- model 2 of the a-SiO2/a-InGaZnO4 interface with a nearby O vacancy and added N, in the amorphous SiO2, 0.5 Å away from interface 2: TASK (remark: one site in one model; a metastable level in HSE06; the same calculation in HSE06 missed its lab check) (+2/+1) charge transition level above the a-InGaZnO4 VBM 0.95 eV, (+1/0) charge transition level above the a-InGaZnO4 VBM 0.42 eV